Calculated properties

α-Al2O3 [R-3c], C on Al's site next to interstitial H, charge 0, C3 symmetry, local vibrational mode: the 2nd highest of 4, a bend or wag of H across its bond to C, 2-fold degenerate by RPBE at r²SCAN's lattice → vibrational frequency in the harmonic approximation 1372 1/cm
α-quartz silicon(IV) oxide [P3_221], O–O complex (O(i)–O(i)), charge 0, C1 symmetry, local vibrational mode: the only one, mainly a stretch of O-O by DFT (r2SCAN) (remark: its lab check passed, but had no case like this) → vibrational frequency in the harmonic approximation 1614 1/cm, vibrational frequency in the harmonic approximation with both oxygen atoms of the defect as oxygen-18 rather than oxygen-16 1522 1/cm
beta-Si3N4 [P63/m], Al on Si's site next to Si on N's site, charge +2, C1 symmetry, local vibrational mode: the 2nd highest of 3, mostly of atoms other than the defect's Al, in a phonon gap by PBEsol at r²SCAN's lattice (remark: its lab check passed, but had no case like this) → vibrational frequency in the harmonic approximation 769 1/cm
4H-carborundum, H–H complex (H(i)–H(i)), 4H polytype, charge 0, C3v symmetry, local vibrational mode: the 2nd highest of 3, mainly a rattling of the whole H2 molecule, 2-fold degenerate by HSE06 at r²SCAN's lattice → vibrational frequency in the harmonic approximation 1321 1/cm
gaseous CHCl, name: chloromethylene by ωB97X-D3(BJ) (remark: a ground state's spin is unsure) → mode 1 harmonic frequency (3 modes sorted low to high) 856 1/cm, mode 2 harmonic frequency (3 modes sorted low to high) 1092 1/cm, mode 3 harmonic frequency (3 modes sorted low to high) 2980 1/cm
diamond-cubic germanium, substitutional P dopant (P(Ge)), at the measured lattice, charge +1, Td symmetry, local vibrational mode: the only one, 3-fold degenerate by DFT (PBEsol) → harmonic vibrational frequency (64-site supercell, single k-point) 329 1/cm
clean Ru(0001), band of the Ru-O stretch of O bonded to Mo and Ru (one mode per cell) at the reacting site after the step MoO2Cl2 → MoOCl2* + O*, 1.0 nm² cell by rev-vdW-DF2 (remark: such values missed their lab check in r2SCAN+rVV10; the product may have lower forms) → vibrational frequency in the harmonic approximation 358 1/cm
otherwise H-terminated Si(001)-2×1, band of the Si-Cl stretch of Cl bonded to Si (mixed with the antisymmetric Si-C stretch of C bonded to four Si; skeletal bend at C bonded to four Si; the higher in wavenumber of 2 such; one mode per cell) at the reacting site after the step SiH2Cl2(g) → SiH2Cl* + Cl* (at the two atoms of one dimer (bare Si and bare C)), 2.4 nm² cell by DFT (PBEsol) (remark: the product may have lower forms) → vibrational frequency in the harmonic approximation 584 1/cm
C [Fd-3m], Al on C's site next to B on C's site, charge 0, C3v symmetry, local vibrational mode: the only one, 2-fold degenerate by PBEsol at r²SCAN's lattice → vibrational frequency in the harmonic approximation 1360 1/cm
ferroelectric orthorhombic hafnium(IV) oxide, H–H complex (H(i)–H(i)), charge 0, C1 symmetry, local vibrational mode: the 2nd highest of 4, a rattling of H2 mixed with its rotation, which is far from harmonic by DFT (r2SCAN) → vibrational frequency in the harmonic approximation 1223 1/cm, wavenumber ν̃ in the harmonic approximation for ²H on both H sites of the defect 882 1/cm
wurtzite beryllium monoxide [P6_3mc], B–H complex (B(Be)–H(i)), charge -2, C1 symmetry, local vibrational mode: the 3rd highest of 3, a bend or wag of H across its bond to B by DFT (r2SCAN) → vibrational frequency in the harmonic approximation 1161 1/cm, harmonic LVM frequency for ¹⁰B instead of ¹¹B at the defect B site 1164 1/cm
bixbyite In2O3 [Ia-3], vacancy of In next to interstitial H, charge -2, C1 symmetry, local vibrational mode: the 2nd highest of 3, a bend or wag of H across its bond to O by HSE06 at r²SCAN's lattice → vibrational frequency in the harmonic approximation 1012 1/cm
hexagonal gallium mononitride, Mn–H complex (Mn(Ga)–H(i)), charge 0, C3v symmetry, local vibrational mode: the highest of 3, mainly a stretch of N-H by HSE06 at r²SCAN's lattice → vibrational frequency in the harmonic approximation 3546 1/cm
wurtzite aluminium nitride, H–H complex (H(i)–H(i)), charge 0, C3v symmetry, local vibrational mode: the highest of 3, mainly a stretch of H-H by RPBE at r²SCAN's lattice → vibrational frequency in the harmonic approximation 4171 1/cm